Simulation summary

DFT (LDA) predicts that Cu4Al3 in C2/m (+2% biaxial strain in the (001) plane) has a N(E) within ~0.2 eV of E_F of 0.269 states/eV per atom.